crystal & symmetry & case & method & remark & result \\
\hline
tetragonal Sr$_{2}$FeO$_{2}$F$_{2}$ & No. 139 & - & r2SCAN meta-GGA & without LO-TO splitting & highest phonon wavenumber at q = 0 (without LO–TO splitting) 480 cm-1 \\
elemental ruthenium & - & +2% [1-100] uniaxial strain & GGA-PBEsol & without LO-TO splitting & highest phonon wavenumber at q = 0 (without LO–TO splitting) 266 cm-1 \\
Hf2CuGa & Amm2 & - & PET-OMat-S (machine-learned potential) & without LO-TO splitting & highest phonon wavenumber at q = 0 (without LO–TO splitting) 234 cm-1 \\
orthorhombic SnSi$_{2}$Ge$_{3}$ & No. 44 & - & PET-OMAD-S (machine-learned potential) & without LO-TO splitting & highest phonon wavenumber at q = 0 (without LO–TO splitting) 386 cm-1 \\
ZnIr2Sn2 & P-3m1 & - & r2SCAN meta-GGA & - & lowest optical phonon frequency at Γ (imaginary shown as negative) 71.93 cm-1 \\
beta-PdCu & - & biaxially strained by -1.5% in the (111) plane & MEAM (force field) & - & lowest optical phonon frequency at Γ (imaginary shown as negative) 164.5 cm-1 \\
orthorhombic W$_{3}$Rh$_{5}$ & No. 38 & - & r2SCAN meta-GGA & - & volume per atom 14 Å³ per atom \\
BeCdSeTe & Pmm2 & +1% uniaxial strain along [001] & r2SCAN meta-GGA & - & maximum distance from Te to its first-shell neighbors 2.468 angstrom; mean ε$_{trans}$ -0.374 % \\
β-indium(II) selenide & - & uniaxial [1-100] strain of +2%, laterally clamped & PET-OMat-S+D3(BJ) (machine-learned potential) & - & lowest optical phonon frequency at Γ (imaginary shown as negative) 15.99 cm-1 \\
tetragonal Ti$_{4}$NbV$_{3}$Si$_{4}$ & No. 121 & - & AM05 & - & theoretical band gap 0.0 eV \\
tetragonal BaZnAl$_{3}$ & No. 119 & - & GGA-PBEsol & - & ρλ perpendicular to the c-axis 16.60 10⁻¹⁶ Ω m²; product of resistivity and electron mean free path along the c direction 19.52 10⁻¹⁶ Ω m²; polycrystalline Poisson's ratio ν (Hill average) 0.242; longitudinal wave speed c$_{L}$ in a polycrystal 4.892 km/s; aggregate shear-wave velocity V$_{S}$ 2.853 km/s; Debye temperature from elastic constants 334.3 K \\
B3PAsSb & P3m1 & -0.8% uniaxial strain along [0001] & sX-LDA & - & theoretical band gap 0.8 eV \\